Simulation summary

DFT-PBEsol run on TiIrAl2 (I-4m2), on the lattice of TiAgAl2 finished: mean distance to the nearest neighbour = 2.748 Å, mean distance from the Ir site to its 12 nearest neighbours = 2.830 Å
DFT-PBEsol run on Bi2O2Se (I4/mmm), +2.25% biaxial strain in the (001) plane, other dimensions held finished: mean distance to the nearest neighbour = 2.536 Å, shortest distance from Bi to its first shell of neighbours = 2.338 Å, longest distance from Bi to its first shell of neighbours = 2.338 Å
DFT-PBEsol run on 3C-SiC (F-43m), +2% uniaxial strain along [110], other dimensions held finished: mean distance to the nearest neighbour = 1.895 Å, shortest distance from Si to its first shell of neighbours = 1.895 Å, longest distance from Si to its first shell of neighbours = 1.910 Å
DFT-PBEsol run on SnHfO4 (Cmmm), on the lattice of SnGeO4 finished: mean distance to the nearest neighbour = 1.973 Å, mean distance from the Hf site to its 6 nearest neighbours = 1.995 Å
DFT-PBEsol run on WIr2Cu (P4/mmm), on the lattice of WIr2Al finished: mean distance to the nearest neighbour = 2.643 Å, mean distance from the Cu site to its 12 nearest neighbours = 2.692 Å
DFT-PBEsol run on Ti2CN (P4/mmm), on the lattice of Zr2CN finished: mean distance to the nearest neighbour = 2.307 Å, mean distance from the Ti site to its 6 nearest neighbours = 2.307 Å
DFT-PBEsol run on AlB2-type ZrB2, +1% biaxial strain in the (10-10) plane, other dimensions held finished: mean distance to the nearest neighbour = 2.061 Å, shortest distance from B to its first shell of neighbours = 1.820 Å, longest distance from B to its first shell of neighbours = 1.836 Å
DFT-PBEsol run on ScPt (Pm-3m), on the lattice of ScRu finished: mean distance to the nearest neighbour = 2.742 Å, mean distance from the Pt site to its 8 nearest neighbours = 2.742 Å